Hf2VN3 in P-3m1 by PBEsol (remark: doubtful; without LO-TO splitting) -> ω_max(Γ) 568 cm-1
cubic LuH2 by PBEsol -> second-order elastic constant C44 80.09 GPa, Voigt-Reuss-Hill Poisson ratio ν_VRH 0.248, longitudinal wave velocity of the polycrystalline aggregate 4.304 km/s, polycrystalline transverse sound velocity 2.492 km/s, Θ_D (elastic) 379.9 K; vs experiment: Debye temperature 361 K
CaMg2Sb2 in P-3m1, at 1 GPa by PBEsol (remark: without LO-TO splitting) -> ω_max(Γ) 249 cm-1
InAlN2 in R-3m, +2.25% shear strain between [1-100] and [0001] by LDA -> conduction-band effective mass 0.32 m_e